DFT results

Calculations on TaN in P-6m2 (WC-type structure, in tension along [0001], other stresses relaxed) with r2SCAN meta-GGA yield a Ta-N bond length (most elongated bond of this type) under a tensile strain of 12.5% of 2.329 Å and a Ta-N bond length (most elongated bond of this type) under a tensile strain of 15% of 2.352 Å.